Computed values

Compound  Symmetry  Method  Result
orthorhombic InAsS₃  Cmc2₁  hybrid DFT (HSE06)  theoretical energy gap 1.5 eV
Cu2CdSnTe4  I-42m  r²SCAN+rVV10  formation energy -0.2 eV per atom
monoclinic ZrV₁₅P₆₄  C2  DFT (r2SCAN)  average volume per atom 17 Å^3/atom
tetragonal Ba₂HfS₄  I4/mmm  r²SCAN+rVV10  theoretical energy gap 1.1 eV